Calculated properties

Compound, Space group, System, Functional, Remark, Engineering shear strain γ_m corresponding to the stress maximum [%]
disilicon dinitride oxide (Si2N2O), "Cmc21, #36", "sinoite structure (c < b < a), shear system (100)[001], all other stresses zero", DFT (PBEsol), not checked against measurements, 30.3